Computed values

Compound & Symmetry & Theory & Remark & E$_{mix}$ (ref. BeCd$_{3}$Te$_{4}$ and BeMg$_{3}$Te$_{4}$, both P$\bar{4}$3m) [meV per atom] \\
\hline
BeCdMg$_{2}$Te$_{4}$ & P$\bar{4}$2m & HSE06 & doubtful: it includes the strain energy of another functional's geometry & -0.403 \\